DFT results

- BrIr$_{2}$La$_{2}$ (P$\bar{6}$m2): r²SCAN room-temperature resistivity 139.5 micro-ohm cm
- Li2MgZn (Fm-3m): linear response in PBEsol EPC constant λ 0.50
- Li$_{5}$Sb (P6/mmm): r²SCAN formation energy from the elements -0.47 eV atom⁻¹
- NbW$_{3}$ (Fm$\bar{3}$m): r²SCAN bulk modulus B 285 GPa, shear modulus 125 GPa, Young's modulus (Y) 327 GPa